HSE06 run on h-BN (P63/mmc), C on B's site, at the measured lattice, charge 0, spin 1/2, about C3v symmetry, nucleus: B with 3 N at 1.44 to 1.45 Å, 4.33 Å from the atom with the most spin, mean of 3 alike (remark: in a test radical the isotropic part was over 25% off the all-electron value) finished: A(¹¹B) principal value (smallest in magnitude) = -0.06 MHz, intermediate-magnitude principal value of the ¹¹B hyperfine tensor = 0.76 MHz, principal ¹¹B hyperfine coupling constant with the largest absolute value = 1.41 MHz, core-polarization correction to the ¹¹B Fermi-contact hyperfine coupling = -0.78 MHz